DFT results

With r²SCAN+rVV10, we obtain for AlHMe2 adsorbed on bare RuAl(110) (coverage 1.00 per nm², intact) (remark: partly dissociated, with a bond stretched by over 18%; at best metastable, as a reacted form is lower in r2SCAN+rVV10) a d_min(Al_ads-Ru_surf) of 2.56 angstrom, a d_min(H_ads-Ru_surf) of 1.66 angstrom, a largest change in aluminum-hydrogen bond length on adsorption of 0.329 angstrom and a largest change in aluminum-carbon bond length on adsorption of 0.036 angstrom. With a collision-limit estimate on ωB97M-V//PBE0-D3(BJ), we obtain for the gas-phase reaction MoFCl4 → MoCl4 + F (remark: not checked against measurements) a log10(k∞,max/s⁻¹) at 200 °C of -17.6, a log10(k∞,max/s⁻¹) at 300 °C of -11.7 and a log10(k∞,max/s⁻¹) at 400 °C of -7.5. Calculations on N on O's site in amorphous InGaZnO4 (cooled at 270 K/ps) with HSE06 (remark: a learned potential made the glass; not checked against measurements, and a related check on crystals missed; a single hole may be bound too weakly) yield a spread (1σ) of the +1/0 defect transition level over sites of 0.39 eV, a spread (1σ) of the 0/-1 defect transition level over sites of 0.40 eV, a standard deviation of ε(+1/0) − E_VBM across sites of 0.39 eV and a standard deviation of ε(0/-1) − E_VBM across sites of 0.38 eV. With optB88-vdW//r²SCAN+rVV10, we obtain for the reaction Hf(MeCp)2Me2 → Hf(MeCp)2Me* + Me* (opening one of the surface's Si-Si bonds; Hf(MeCp)2Me2 = dimethylbis(methylcyclopentadienyl)hafnium) on Si(100) (2×1) reconstructed surface with every dimer atom capped by one H (1.18 nm² cell) (remark: r2SCAN+rVV10 missed its lab check on barriers; a lower path may exist; a structure isn't fully relaxed; crowded by its periodic images) an E_a from the adsorbed state of 1.77 eV and a ΔE‡ relative to the separated reactants of 0.97 eV. Calculations on one added water molecule (whole or as two hydroxyls) in amorphous In-Ga-Zn oxide (In:Ga:Zn = 3:1:2) (at a site beside a void where it rests at charge 0 as two hydroxyls, with O bonded to Zn at 1.97 Å, Zn at 2.04 Å, In at 2.34 Å, and O bonded to Zn at 1.95 Å, Zn at 2.16 Å, In at 2.28 Å) with HSE06 (remark: a learned potential made the glass; not checked against measurements, and a related check on crystals missed; one site in one model; includes a lasting rearrangement of the glass) yield an energy of two hydroxyls relative to the intact molecule of -0.13 eV. Calculations on the reaction Ru(EtCp)2 → C14H17Ru* + H* (by C-H scission; Ru(EtCp)2 = bis(ethylcyclopentadienyl)ruthenium) at a full inhibitor layer of butanal (bound by butanal → C4H7O* + ½ H2; 6.1 per nm²) on bare cobalt(0001) (1.47 nm² cell, gas at 10 Pa) with transition-state theory on rev-vdW-DF2//r²SCAN+rVV10 (remark: not checked against measurements; a structure isn't fully relaxed; from a constrained structure, not a true saddle; the inhibitors move aside, over an unknown barrier; with estimated vibrations) yield an Arrhenius parameter E_a for the rate constant from the adsorbed state at 250 °C of 4.11 eV, a log k (base 10, k in s⁻¹) for the surface reaction from the adsorbed state at 250 °C of -26.5 and a log10 of the reaction probability per impingement at T = 250 °C of -41.5. Calculations on an ordered monolayer of the thiol C10H5F17S (R-SH → RS* + H*, R = 1H,1H,2H,2H-perfluorodecyl, H* on a surface anion) on ZrO2(-111) (monoclinic, clean surface) (3.38 molecules per nm², 3 per cell) with rev-vdW-DF2 (remark: this kind of calculation missed its lab check; protons moved, so the layer isn't quite the equation's product) yield a monolayer height, measured from the uncoated surface's highest atom to the molecules' highest atom with H omitted of 12.8 angstrom. With r²SCAN+rVV10, we obtain for the etch step (*N)SnF3 + H2O(g) → *NH + SnF3(OH)(g) (H2O breaking the last Sn-N back bond; once the site has reacted with 2 HF; Sn in place of the reacting Si atom; the site also has a dative bond to *NH; the site also has a dative bond to *NH2) on NH2/NH-terminated β-Si3N4(0001) (6.0 NH2/nm², 6.0 NH/nm²) (1.50 nm² cell) (remark: this method missed its lab check on barriers) an energy barrier from the adsorbed reactants to the transition state of 1.35 eV, a saddle-point energy relative to the separated-reactant asymptote of 0.79 eV, a backward activation energy E_a,b (adsorbed products as reference) of 1.76 eV and an overall reaction barrier, taken as the greatest climb from any state to a later one on the energy profile including desorption of 2.61 eV.